HSE06 run on MgCd3Zn2S6 in P3m1 (remark: doubtful: it includes the strain energy of another functional's geometry) finished: formation energy = -0.92 eV/atom
PBEsol run on monoclinic B2 Ba2 Ca1 Se6 in No. 12 finished: formation energy = -1.14 eV/atom
LDA run on tetragonal Fe1 Ge3 Ir4 in No. 123 (remark: doubtful: it includes the strain energy of another functional's geometry) finished: formation energy = 0.03 eV/atom
r2SCAN run on hexagonal C2 Hf3 N2 Ti1 in No. 187 finished: formation energy = -1.30 eV/atom
MACE-MPA-0 (machine-learned potential) run on Pr2Mn4Si3Ge in Amm2 finished: formation energy = -0.56 eV/atom
PET-OMat-S+D3(BJ) (machine-learned potential) run on orthorhombic N2 Sc1 Y1 in No. 59 finished: formation energy = -1.98 eV/atom
r2SCAN run on GaAlAsSb in Pmm2 finished: formation energy = -0.35 eV/atom
PET-OMAD-S (machine-learned potential) run on InGaS2 in Pmn21 finished: formation energy = -0.56 eV/atom